Q: What does GGA-PBEsol give for ScPdNiGa (space group F-43m)?
A: The average DOS within approximately ±0.2 eV of the Fermi level is 0.540 states/eV per atom, the average Fermi velocity is 5.405 10⁵ m/s, the Voigt–Reuss–Hill shear modulus is 37.52 GPa, the VRH-averaged elastic modulus E is 103.7 GPa, the elastic tensor component C11 is 173.0 GPa and the elastic tensor component C12 is 132.9 GPa.

Task: estimate the rev-vdW-DF2 result for hafnium titanium indium nitride (Hf2TiInN) (space group P4/mmm).
Answer: theoretical occupied-unoccupied gap 0.000 eV

Task: estimate the HSE result for Cu2In5GaP4S4 (space group I-42m) (remark: doubtful: it includes the strain energy of another functional's geometry).
Answer: mixing energy relative to CuIn3P2S2 and CuGa3P2S2 in the P-4m2 structure 1.793 meV atom⁻¹

Q: What does r2SCAN+rVV10 give for Cd3Mg2S4Se (space group Imm2)?
A: The theoretical largest energy gap near the Fermi level is 2.123 eV and the theoretical occupied-unoccupied gap is 2.123 eV.

Task: estimate the SevenNet-l3i5 (machine-learned potential) result for the intermetallic Mn5Co(1 0 0) surface (space group Cmmm) (5.2 Å thick film).
Answer: γ_surf 2.50 J/m²

Q: What does r2SCAN+SOC give for the intermetallic ZrTa2Ir2Ga2(10-11) surface (space group R-3m) (3.7 Å thick film)?
A: The average DOS within approximately ±0.2 eV of the Fermi level is 1.011 states/eV per atom.

Q: What does r2SCAN+D4 give for the antifluorite dipotassium polonide(1 1 1) surface (9.6 Å thick film)?
A: The ionization potential is 3.63 eV.

Task: estimate the HSE06+D3(BJ) result for niobium bismuth sulfide (Nb9Bi2S16) (space group Cm) (near configuration).
Answer: average DOS within approximately ±0.4 eV of the Fermi level 0.347 states/eV per atom